First-principles data

compound	case	method	remark	outward kinetic energy of escaped aluminum (estimated, 18.42 eV recoil) [eV]	outward kinetic energy of escaped aluminum (estimated, 19.43 eV recoil) [eV]	outward kinetic energy of escaped aluminum (estimated, 22.52 eV recoil) [eV]
bare α-Al2O3(0001)	recoil ejection of Al from the surface, kick 25° from the outward normal at a random open azimuth to the Al atom, which has 3 Al-O bonds to the surface and is outermost, 1.37 nm² cell at 0 K	r2SCAN molecular dynamics	not checked against measurements	0.30	1.12	3.87